r2SCAN+rVV10 predicts that the band of the antisymmetric deformation of CH3 bonded to C (mixed with the scissor of CH2 bonded to two C; 2 modes per cell) at the reacting site after the step O-H* + Si(nPr)Cl3 → O-Si(nPr)Cl2* + HCl on hydroxylated (-111) surface of monoclinic HfO2 with 2.3 terminal OH/nm² and 2.3 bridging OH/nm² (1.3 nm² cell) (remark: such values missed their lab check in r2SCAN+rVV10; the product may have lower forms) has an ω_harm (lowest mode of the band) of 1488 cm⁻¹ and a highest harmonic frequency in the band of 1495 cm⁻¹.
DFT (r2SCAN) predicts that Zn on Si's site in RhSi in Pnma (rich limits set by the pure elements or spontaneous vacancies, ignoring other compounds) (remark: not checked against measurements) has a dissolution energy of Zn from bulk Zn (Rh-rich) of -0.27 eV and a dissolution energy of Zn from bulk Zn (Si-rich) of 1.42 eV.
RPBE ΔSCF on r2SCAN+rVV10 geometries gives a surface Rh atom (bonded to 9 Rh, and to Ti of the adsorbate; level with the adsorbate-free surface's top heavy atom) beside intact adsorbed Ti(OMe)4 on bare Rh(111) slab (coverage 1.01 per nm²) (remark: its lab check passed, but had no case like this) a BE(Rh 3d5/2) relative to the Fermi edge with single-line experimental calibration of 306.95 eV and a Rh 3d5/2 CLS relative to the substrate component of -0.27 eV.
rev-vdW-DF2 predicts that CH3CHOH adsorbed on Ru(0001) precovered with 1.3 dmbd per nm² (1.59 nm² cell, dmbd: 2,3-dimethylbutadiene) has a q_ads (Bader) of -0.30 e, an adsorption-induced work function change of -0.27 eV and a highest unscaled harmonic adsorbate frequency ω_max of 3443 cm⁻¹.
DFT (r2SCAN) gives Mn diffusion along the Σ13 (431)[-111] symmetric tilt grain boundary in fcc Cu (remark: this method missed its lab check; may depend on the cell's width) an activation energy in the easiest direction minus the bulk value of -0.36 eV and an activation energy in the easiest direction minus the bulk value, plus the segregation energy of -0.79 eV.
RPBE on r2SCAN geometries predicts that Pt_C in molybdenum monocarbide (MoC) in P-6m2, No. 187 (rich limits set by the pure elements or spontaneous vacancies, ignoring other compounds) (remark: not checked against measurements) has a dissolution energy of Pt from bulk Pt (Mo-rich) of 6.37 eV and a dissolution energy of Pt from bulk Pt (C-rich) of 6.74 eV.
HISS + one-dimensional multiphonon theory with HSE06 coupling predicts that Cd on In's site in bixbyite In2O3 in Ia-3 (on the In site with 6 O neighbours at a mean 2.19 Å, net spin 1 μB at charge 0 and 0 μB at charge -1) (remark: the host also self-traps holes; from an extrapolated curve; near or past the s-wave limit, so it only shows fast capture; such values missed their lab check badly, and real capture can be far faster) has a direct NMP hole capture cross section, 300 K, charge state -1 of 2.8e-14 cm².
RPBE predicts that diffusion of the interstitial F along the Σ11 (113)[1-10] symmetric tilt grain boundary in fluorite CoSi2 (remark: not checked against measurements; some host atoms leave their sites in the lowest form; not relaxed in its magnetic state) has an energy of the defect at the boundary minus that of the same defect in bulk CoSi2 of -1.55 eV.
r2SCAN+rVV10 predicts that the band of the antisymmetric deformation of CH3 bonded to Si (mixed with the antisymmetric deformation of CH3 bonded to Ga; 2 modes per cell) at the reacting site after the step Ga(CH3)3(g) → Ga(CH3)2* + CH3* (at two bonded surface atoms (bare Si and bare Si)) on H/Si(110) (H-capped everywhere but the reacting site) (1.3 nm² cell) (remark: the product may have lower forms) has an intensity-weighted ⟨ν̃_harm⟩ of 1435 cm⁻¹ and a harmonic frequency ω of the deuterated analog (D for H) of 1037 cm⁻¹.
HSE06 at r2SCAN's lattice gives Be on Al's site in α-Al2O3 in R-3c (charge +2, C3 symmetry) (remark: the ground state's spin is unsure) an average Be–O bond length over 3 bonds to the defect Be of 1.582 Å.
DFT (r2SCAN) predicts that migration of the C interstitial in zirconium diboride (ZrB2) in P6/mmm, No. 191 (on the way C takes a site of B and pushes that atom out, at the highest saddle for diffusion in three dimensions, C next to 2 B and 2 Zr) has a partial charge on carbon from Bader analysis of -1.75 e and a Bader atomic volume of carbon of 9.4 Å³.
ωB97X-D3(BJ) gives the transition state of the gas-phase ligand exchange Ni(dmap)2 + AlH3 → NiH(dmap) + AlH2(dmap) (singlet path; dmap: 1-dimethylamino-2-propoxide) (remark: spin-contaminated) an absolute frequency of the imaginary mode of 54 cm⁻¹, a bond length d_Ni–Al of the additional bond between the two reacting species of 2.60 Å, a Mayer bond order of the additional Ni–Al bond between the two reactants of 0.25, a sum of Hirshfeld atomic charges Σq over the fragment from reactant 1 of 0.18 e and a magnitude of the summed atomic spin populations of the first reactant of 0.08.
DD-PBE0 on HSE06 geometries gives Tc_Ti in tetragonal strontium titanate in I4/mcm, No. 140 (charge +2, spin 1/2, about C1 symmetry, nucleus: Ti with 6 O at 1.89 to 2.01 Å, 3.94 Å from the atom with the most spin) (remark: not checked against measurements; some of the distortion may be the host's own) an e²qQ/h of ⁴⁷Ti of 11.8 MHz.
hybrid DFT (HSE06) gives C on Si's site next to Hf on Si's site in β-Si3N4 in P63/m (in its lowest form at each charge) (remark: the supercell may bias an open shell's anisotropy; its two charges lie on unlike sites or axes; not checked against measurements) a thermodynamic transition level ε(+1/0) relative to the valence band maximum at a hydrostatic volumetric strain of -1.5% of 0.657 eV, a thermodynamic transition level ε(+1/0) relative to the valence band maximum at a hydrostatic volumetric strain of +1.5% of 0.747 eV, a defect level E(+1/0) − Ev, (001) biaxial strain of -2% of 0.703 eV, a defect level E(+1/0) − Ev, (001) biaxial strain of +2% of 0.726 eV, a defect level E(+1/0) − Ev in the most stable orientation, uniaxially stressed along [100] to -1% strain of 0.748 eV and a defect level E(+1/0) − Ev in the most stable orientation, uniaxially stressed along [100] to +1% strain of 0.673 eV.
optB88-vdW//rev-vdW-DF2 predicts that the reaction Ti(N(CH3)2)4* → Ti(N(CH3)2)3* + N(CH3)2* on Si-terminated C54-TiSi2(111) precovered with 8.8 Si per nm² (1.82 nm² cell) (remark: the same calculation in rev-vdW-DF2 missed its lab check on clean surfaces' barriers; the barrier may be far too high, as the path may not begin at the reactant's lowest pose; the search may have missed a lower arrangement of the layer) has an activation energy from the adsorbed reactant of 0.42 eV and a saddle-point energy with respect to the gaseous reactant of -1.38 eV.
a collision-limit estimate on CCSD(T)//PBE0-D3(BJ) gives the gas-phase reaction TaCl5(PH3) → TaCl5 + PH3 (remark: not checked against measurements) an upper limit of log10 k∞ (k∞ in s⁻¹) at 200 °C of 10.3, an upper limit of log10 k∞ (k∞ in s⁻¹) at 300 °C of 11.5 and an upper limit of log10 k∞ (k∞ in s⁻¹) at 400 °C of 12.2.
RPBE//r2SCAN+rVV10 predicts that the reaction O-InMe(dmp)* + O3 → O-In(dmp)(OOOMe)* (oxidant's insertion; following O-H* + InMe2(dmp) → O-InMe(dmp)* + CH4; the grafted In is bonded to one O of the surface; dmp = 3-dimethylaminopropyl) on OH-terminated α-cristobalite SiO2(101), 4.9 single SiOH/nm² (1.63 nm² cell) (remark: not checked against measurements; an electron probably moves on adsorption; the surface has already gained unpaired spins) has an adsorption energy of the reactant before it reacts (negative values mean binding) of 0.17 eV.
harmonic transition-state theory on RPBE//rev-vdW-DF2 predicts that the reaction Ti(CH3)2Cp2* + H* → Ti(CH3)Cp2* + CH4* on Si/Ti-terminated Ti5Si3(0001) (remark: the program warned about an electronic state; an adsorbate's ring lies on the surface, and has nearly left its metal) has a 300 °C reverse rate constant per site at unit coverages, log10(k/s⁻¹) of -6.7.
r2SCAN with half a core hole predicts that the O atom (of those within 4 Å) whose 1s level changes most at an O vacancy (charge +2) in low-density a-InGaZnO4 (ρ = 5.53 g/cm³) (remark: such values missed their lab check; a learned potential made the glass; some sites include a lasting rearrangement of the glass) has a standard deviation (1σ) of the O K-edge absorption centroid shift over 33 sites of 0.25 eV, an O K-edge XAS center-of-mass shift vs. the same atom with no defect (avg. of the 3 sites with 1 O–Ga and 3 O–Zn bonds) of -0.33 eV, an O K-edge XAS center-of-mass shift vs. the same atom with no defect (avg. of the 5 sites with 2 O–In and 1 O–Ga bonds) of -0.04 eV, an O K-edge XAS centroid shift versus the same atom in the defect-free cell, averaged over 3 sites with 2 In, 1 Ga and 1 Zn neighbours of -0.31 eV, an O K-edge XAS centroid shift versus the same atom in the defect-free cell, averaged over 4 sites with 1 In, 1 Ga and 1 Zn neighbours of -0.25 eV and an O K-edge XAS centroid shift versus the same atom in the defect-free cell, averaged over 4 sites with 1 In, 1 Ga and 2 Zn neighbours of -0.23 eV.
DFT (r2SCAN) predicts that an O atom (bonded to 2 Ga and 1 Zn; 3.07 Å from the defect) at an O vacancy with one H 2.1 Å away (charge -1; as H on metal; the missing O was bonded to 2 In and 1 Ga; the metals nearest to the vacant site are Ga at 1.5 Å, In at 1.7 Å, In at 2.3 Å, Ga at 3.8 Å and In at 3.9 Å) in amorphous 2:1:1 indium-gallium-zinc oxide (remark: not checked against measurements; a learned potential made the glass; metals trap two of the electrons, and in HSE06 such forms are almost never as stable as charge +1; without the cell's charged background, about 0.2 eV higher per unit of positive charge; with the core hole its sign may differ) has an initial-state O 1s binding energy relative to the average for oxygen in the defect-free film of 0.17 eV and a ΔEB(O 1s, initial state) with respect to the same site in the defect-free cell of -0.18 eV.
hybrid DFT (HSE06) gives Fe_Si in zircon-type ZrSiO4 (remark: less sure for a partly filled d or f shell; the host's gap may be too narrow; this method missed its lab check) a (+/0) defect level above the top of the valence band of 1.15 eV, a (+/0) defect level below the bottom of the conduction band of 5.31 eV, a (0/-) defect level above the top of the valence band of 1.81 eV, a (0/-) defect level below the bottom of the conduction band of 4.64 eV, a (-/2-) defect level above the top of the valence band of 4.95 eV and a (-/2-) defect level below the bottom of the conduction band of 1.51 eV.
r2SCAN+rVV10//rev-vdW-DF2 predicts that I loss from SiHI* to give SiH* and I* on the Si-terminated (210) facet of HfSi (axis convention b < c < a) (remark: the same calculation in rev-vdW-DF2 missed its lab check) has an activation energy from the adsorbed reactant of 0.16 eV.
r2SCAN with HSE06 band edges predicts that P on As's site in InAl3As4 in P-43m (an ordered alloy) has a sole stable charge state of 0.00 e.
DFT (r2SCAN) gives Ni on Si's site in zinc-blende SiGe in F-43m (an ordered alloy, in its lowest form at each charge) (remark: the same atoms are lower as another defect; the spin is unsure; not checked against measurements) a (+/0) defect level above the top of the valence band of 0.01 eV, a pressure coefficient of ε(+1/0) − EV of 0 meV/GPa and a pressure derivative of the (+1/0) level depth below the conduction-band minimum of -18 meV/GPa.